First-principles data

Formula & Symmetry & Theory & Density of electronic states g(E) within roughly 0.4 eV on either side of the Fermi level [states/eV per atom] & Spin polarisation of the electronic states near the Fermi level [%] & Highest spin magnetic moment among all atomic sites [μB] \\
\hline
MnWP2 & P63/mmc & TASK & 0.382 & -31.92 & 2.706 \\